DFT results

r²SCAN gives Cs5H4F (space group C2/m, no. 12) (remark: without LO-TO splitting) a top optical phonon of 667 cm-1.
r²SCAN gives GaGeSb (space group P-3m1, no. 164) (remark: without LO-TO splitting) a top optical phonon of 249 cm-1.